First-principles data

With r2SCAN+rVV10, we obtain for C3Cl6 (space group #8) an atomic volume of 21 A^3/atom. Calculations on AcMg3N3 (space group #194) with HSE06 hybrid DFT yield a calculated direct gap Eg^dir of 2.31 eV. With HSE06 hybrid DFT, we obtain for Y4Zr3O12 (space group #2) an atomic volume of 13 A^3/atom. Calculations on sulvanite-type Cu3TaSe4 (space group #215) with r2SCAN meta-GGA yield a D_calc of 6.27 g/cm3, a formation energy ΔEcp relative to the most competing phases of -90 meV/atom and a cohesive energy of the solid of 4.32 eV/atom.